1. P on a Ru site at the Σ7 (321)[-111] symmetric tilt grain boundary of CsCl-structured RuAl, A = 1.00 nm² per solute: RPBE (remark: not checked against measurements) energy of the solute at its most stable segregation site minus that on a substitutional site in bulk RuAl -1.22 eV
2. P_Ru substitutional defect at the coincidence-site interface of RuAl(110) and TiN(111) with Ti termination of TiN, 1 solute per 1.64 nm², 13:21 surface unit cell match, twist angle 11.3°, TiN strain 1.7% and -1.2%: r2SCAN (remark: not checked against measurements; an idealized interface, with no sites tried inside the TiN; a lower, rearranged form isn't counted) energy of the solute at its most stable segregation site minus that on a substitutional site in bulk RuAl -0.64 eV
3. P substituting for Ru at the coincidence interface of RuAl(110) with O-terminated α-quartz SiO2(0001), substituting on the most open Ru site, one solute atom per 1.26 nm², matched at 10:6 surface cells, rotated by 0°, SiO2 strained by 1.1% and -1%: r2SCAN (remark: not checked against measurements; an idealized interface, with no sites tried inside the SiO2; the partner has distorted; may not be fully relaxed; the host has moments that may be an artifact; the interface was relaxed in a higher electronic state) energy of the segregated solute minus that of the solute on a substitutional site in bulk RuAl -2.98 eV
4. Si substituting for Ru at the coincidence interface of RuAl(110) with Ti(0001), one solute atom per 1.26 nm², matched at 10:18 surface cells, rotated by 5.3°, Ti strained by -2.2% and -4.2%: RPBE (remark: not checked against measurements; an idealized interface, with no sites tried inside the Ti) energy of the solute at its most stable segregation site minus that on a substitutional site in bulk RuAl -0.03 eV